First-principles data

When the bixbyite-type In2O3 (110)/Pt (111) interface is calculated with r2SCAN+rVV10 (remark: this method failed a lab check: a work of adhesion's change between two substrates), the interfacial work of separation is 1.75 J m⁻², the work of adhesion (lesser of the work of separation and twice the metal surface energy) is 1.75 J m⁻² and the θc is 99.7 degrees.

When R3m RbIO3(11-20) on Cmcm Sr2Ta2O7(010), fit 2 is calculated with r2SCAN+rVV10 with HSE06 band edges, the band offset VBM(RbIO3) − VBM(Sr2Ta2O7) is 1.02 eV and the band offset CBM(RbIO3) − CBM(Sr2Ta2O7) is 0.250 eV.

We ran r2SCAN+rVV10 with HSE06 band edges on orthorhombic GeSe (100) with an orthorhombic InPO4 (001) overlayer and found that its band offset VBM(InPO4) − VBM(GeSe) is -2.60 eV and its band offset CBM(InPO4) − CBM(GeSe) is 0.597 eV.

We ran r2SCAN+rVV10 with HSE06 band edges on the hexagonal Mg (0001)/rhombohedral Fe2O3 (0001) interface (remark: this method failed a lab check: a barrier's change between two metals on one substrate) and found that its electron injection barrier is 0.913 eV and its hole injection barrier is 2.53 eV.

When I4/mcm Ta5Si3(101) on P-4m2 InGaSb2(100) [zincblende (110)] is calculated with r2SCAN+rVV10, the shortest interatomic distance across the interface is 2.48 Å and the interface dipole barrier is -0.583 eV.

We ran r2SCAN with HSE06 band edges on a HfN/CdZnTe2 (110) stack (remark: this method failed a lab check: a barrier's change between two contacts on one III–V crystal; this method failed a lab check: a barrier's change between two nitrides or other such compounds on Si or Ge) and found that its electron injection barrier is 0.348 eV and its hole injection barrier is 1.13 eV.

We ran r2SCAN+rVV10 with HSE06 band edges on cubic CdTe (110) with an orthorhombic LaFeO3 (100) overlayer and found that its band offset VBM(LaFeO3) − VBM(CdTe) is -1.60 eV and its band offset CBM(LaFeO3) − CBM(CdTe) is 0.770 eV.

We ran r2SCAN+rVV10 on a hexagonal Sr (0001)/cubic KCl (100) junction (remark: this method failed a lab check: work of separation) and found that its interfacial work of separation is 0.179 J m⁻².

We ran HSE06 + SOC on a MgSe0.6875S0.3125/CdS heterostructure grown on InP(110) and found that its band offset CBM(CdS) − CBM(MgS0.3125Se0.6875) is -1.19 eV, its band offset VBM(MgS0.3125Se0.6875) − VBM(CdS) is -0.335 eV, its theoretical band gap of MgSe0.6875S0.3125 is 3.61 eV and its theoretical band gap of CdS is 2.09 eV.

When a fcc Au (100)/orthorhombic SrZnO2 (101) junction, coincidence cell 2 is calculated with r2SCAN+rVV10 (remark: this method failed a lab check: work of separation), the interfacial work of separation is 1.05 J m⁻².

We ran r²SCAN on Mg4TiN4 (Cmcm) and found that its K0 is 138 GPa.

When a rhombohedral NaTmS2 (10-14)/tetragonal CuInSe2 (110) junction is calculated with r2SCAN+rVV10, the interfacial work of separation is 0.566 J m⁻², the shortest interatomic distance across the interface is 2.32 Å and the interface dipole barrier is -1.15 eV.

We ran r2SCAN+rVV10 with HSE06 band edges on Fm-3m Au(111) on P63/mmc Li3P(10-10) (remark: this method failed a lab check: a barrier's change between two metals on one substrate) and found that its electron injection barrier is 0.422 eV and its hole injection barrier is 0.863 eV.

We ran r2SCAN+rVV10 on the MgO (001)/Mg (0001) interface and found that its metal–substrate distance is 2.91 Å.

We ran HSE06 + SOC on InAs/AlSb on GaSb(110) and found that its band offset CBM(AlSb) − CBM(InAs) is 1.42 eV, its band offset VBM(InAs) − VBM(AlSb) is -0.242 eV, its theoretical band gap of InAs is 0.253 eV and its theoretical band gap of AlSb is 1.43 eV. In experiments on the interface of AlSb with InAs, the conduction band offset is 1.3 eV (AlSb's edge is the higher) and the valence band offset is 0.13 eV (in size).

We ran r2SCAN+rVV10 with HSE06 band edges on P63/mmc Zr(10-10) on P42/nmc ZrO2(001) (remark: this method failed a lab check: a barrier's change between two metals on one substrate) and found that its electron injection barrier is 0.961 eV and its hole injection barrier is 4.73 eV. In the lab, Zr on ZrO2 shows a Schottky barrier for electrons of 1.8 eV (passive or anodic film on its parent metal, in electrolyte, internal photoemission).